Crystal & System & Method & Remark & Result \\
\hline
BaZrO$_{3}$ perovskite & (001) film at +3% biaxial strain, space group Ima2 & PBEsol & not checked against measurements & strain energy relative to the unstrained cell 126.7 meV per formula unit; average in-plane stress (tensile positive) 8.5 GPa \\
perovskite-type SrTiO$_{3}$ in which barium replaces 1 of the strontium atoms in 4 formula units & (001) film clamped to the lattice of LaNiO3, space group Cmm2 & r2SCAN+rVV10 & not checked against measurements; for one orientation of the dopants & strain energy relative to the unstrained cell 108.7 meV per formula unit; average in-plane stress (tensile positive) -9.6 GPa; in-plane biaxial strain (tensile positive) -3.02 % \\
perovskite SrTiO3 & (111) film at -3% biaxial strain, space group C2/m & r2SCAN+rVV10 & not checked against measurements & strain energy relative to the unstrained cell 129.2 meV per formula unit; average in-plane stress (tensile positive) -12.4 GPa \\
rock-salt-structured MgO with Mg-site Be substitution (4 in 16 f.u.) & one quasi-random cell, (001) film at -2% biaxial strain, space group P1 & r2SCAN+rVV10 & not checked against measurements & strain energy relative to the unstrained cell 13.3 meV per formula unit; average in-plane stress (tensile positive) -6.1 GPa \\
perovskite SrTiO3 & (110) film clamped to the lattice of SrIrO3, space group Cc & LDA & not checked against measurements & strain energy relative to the unstrained cell 12.9 meV per formula unit; average in-plane stress (tensile positive) 3.4 GPa; in-plane biaxial strain (tensile positive) 1.05 % \\
Ruddlesden-Popper Sr3Ti2O7 & (001) film at -3% biaxial strain, space group Ccce & LDA & not checked against measurements & strain energy relative to the unstrained cell 260.4 meV per formula unit; average in-plane stress (tensile positive) -8.8 GPa \\
perovskite PbTiO3 & (001) film at +2% biaxial strain, space group Amm2 & LDA & not checked against measurements & strain energy relative to the unstrained cell 35.2 meV per formula unit; average in-plane stress (tensile positive) 3.1 GPa \\
perovskite-type SrTiO$_{3}$ in which calcium replaces 4 of the strontium atoms in 8 formula units & one quasi-random cell, (001) film clamped to the lattice of SrMoO3, space group Pm & r2SCAN+rVV10 & not checked against measurements; the perovskite cell's tilts and polarity may come from its cation order; for one orientation of the dopants & strain energy relative to the unstrained cell 40.6 meV per formula unit \\
TiO$_{2}$ with a rutile-type crystal structure & (100) film clamped to the lattice of SnO2, space group Pnn2 & r2SCAN+rVV10 & not checked against measurements & strain energy relative to the unstrained cell 235.5 meV per formula unit; average in-plane stress (tensile positive) 14.4 GPa; imposed in-plane lattice strain via the basal cell edge (+ = tensile) 3.56 %; in-plane epitaxial strain applied through c (positive for tension) 8.48 % \\
Ruddlesden-Popper phase Ba$_{3}$Ti$_{2}$O$_{7}$ & (001) film at 0% biaxial strain, space group Fmm2 & LDA & not checked against measurements & strain energy relative to the unstrained cell 0.0 meV per formula unit; average in-plane stress (tensile positive) 0.0 GPa \\
perovskite-type SrTiO$_{3}$ in which hafnium replaces 1 of the titanium atoms in 4 formula units & (110) film at +2% biaxial strain, space group P1 & r2SCAN+rVV10 & not checked against measurements; for one orientation of the dopants & strain energy relative to the unstrained cell 41.0 meV per formula unit; average in-plane stress (tensile positive) 5.4 GPa \\
rutile TiO2 with 1 Al for Ti and 1 interstitial H in 8 formula units & lowest arrangement found, (001) film at +2% biaxial strain, space group P1 & r2SCAN+rVV10 & not checked against measurements & strain energy relative to the unstrained cell 25.4 meV per formula unit; average in-plane stress (tensile positive) 6.1 GPa \\
CaHfO$_{3}$ perovskite & (111) film at -2% biaxial strain, space group P21/c & r2SCAN+rVV10 & not checked against measurements & strain energy relative to the unstrained cell 39.2 meV per formula unit; average in-plane stress (tensile positive) -5.3 GPa \\
rutile TiO2 & (100) film strained 25% of the way to the lattice of WO2, space group Pnnm & r2SCAN+rVV10 & not checked against measurements & strain energy relative to the unstrained cell 11.1 meV per formula unit; average in-plane stress (tensile positive) -2.1 GPa; imposed in-plane lattice strain via the basal cell edge (+ = tensile) 1.65 %; in-plane epitaxial strain applied through c (positive for tension) -1.51 % \\
rutile TiO2 & (100) film at -1% biaxial strain, space group Pnnm & r2SCAN+rVV10 & not checked against measurements & strain energy relative to the unstrained cell 6.3 meV per formula unit; average in-plane stress (tensile positive) -3.3 GPa \\
rutile TiO$_{2}$ with 2 Sc_Ti and 1 V_O per 8-f.u. cell & lowest arrangement found, (001) film at 0% biaxial strain, space group Imm2 & r2SCAN+rVV10 & not checked against measurements & strain energy relative to the unstrained cell 0.0 meV per formula unit; average in-plane stress (tensile positive) 0.0 GPa \\
TiO$_{2}$ with a rutile-type crystal structure & (001) film strained 50% of the way to the lattice of MoO2, space group I-4 & r2SCAN+rVV10 & not checked against measurements & strain energy relative to the unstrained cell 52.6 meV per formula unit; average in-plane stress (tensile positive) 8.3 GPa; in-plane biaxial strain (tensile positive) 2.88 % \\
Ruddlesden-Popper Sr5Ti4O13 & (001) film at +0.5% biaxial strain, space group Ccc2 & r2SCAN+rVV10 & not checked against measurements; its symmetry isn't settled & strain energy relative to the unstrained cell 13.8 meV per formula unit; average in-plane stress (tensile positive) 1.5 GPa \\
perovskite SrTiO3 with 1 Ba for Sr in 4 formula units & (110) film at 0% biaxial strain, space group Pm & PBEsol & not checked against measurements; for one orientation of the dopants & strain energy relative to the unstrained cell 0.1 meV per formula unit; average in-plane stress (tensile positive) 0.2 GPa \\
(Al, F) co-doped rutile TiO$_{2}$ with 1 Al replacing Ti and 1 F replacing O in 8 formula units & lowest arrangement found, (101) film clamped to the lattice of RuO2, space group P1 & LDA & not checked against measurements; for one orientation of the dopants & strain energy relative to the unstrained cell 9.9 meV per formula unit; average in-plane stress (tensile positive) -3.9 GPa; imposed in-plane lattice strain via the basal cell edge (+ = tensile) -2.36 %; in-plane epitaxial strain applied through c (positive for tension) 5.59 % \\
Ruddlesden-Popper phase Sr$_{2}$TiO$_{4}$ & (001) film at -1% biaxial strain, space group I4/mmm & LDA & not checked against measurements & strain energy relative to the unstrained cell 17.8 meV per formula unit; average in-plane stress (tensile positive) -3.2 GPa \\
rutile TiO$_{2}$ with 2 Al_Ti and 1 V_O per 8-f.u. cell & lowest arrangement found, (110) film strained 50% of the way to the lattice of MoO2, space group Cm & r2SCAN+rVV10 & not checked against measurements & strain energy relative to the unstrained cell 51.9 meV per formula unit; average in-plane stress (tensile positive) 0.9 GPa; imposed in-plane lattice strain via the basal cell edge (+ = tensile) 3.47 %; in-plane epitaxial strain applied through c (positive for tension) -2.93 % \\
perovskite SrHfO3 & (111) film at 0% biaxial strain, space group Pnma & LDA & not checked against measurements & strain energy relative to the unstrained cell 0.4 meV per formula unit; average in-plane stress (tensile positive) 0.4 GPa \\
BaSnO$_{3}$ perovskite & (001) film at -1% biaxial strain, space group P4/mmm & r2SCAN+rVV10 & not checked against measurements; functionals give different space groups & strain energy relative to the unstrained cell 15.3 meV per formula unit; average in-plane stress (tensile positive) -3.6 GPa \\